Computed values

Q: What does RPBE//r²SCAN+rVV10 give for the reaction AsH3(g) + H* → AsH2* + H2(g) (exchange with a surface group; the two bonds swap partners) at a surface Si atom on H-covered Si(111) (1.15 nm² cell) (remark: not checked against measurements)?
A: The reactant Ead (negative for exothermic adsorption) is 0.08 eV, the overall reaction energy ΔE (isolated reactants → isolated products) is -0.14 eV, the reaction energy from isolated reactants to adsorbed products (before desorption) is -0.12 eV and the volatile by-product desorption energy is -0.02 eV.

Q: What does RPBE//r²SCAN+rVV10 give for the etch step (*O)3SiBr + HF(g) → (*O)3SiF + HBr(g) (HF replacing Br) on (101) surface of α-cristobalite SiO2 with a single-silanol density of 4.9 nm⁻² (1.63 nm² supercell) (remark: not checked against measurements)?
A: The initial-state adsorption energy Ead (negative for binding) is -0.26 eV, the overall reaction energy (isolated reactants to isolated products) is -0.65 eV, the reaction energy from separated reactants to adsorbed products is -0.70 eV and the desorption energy E_des of the volatile product is 0.04 eV.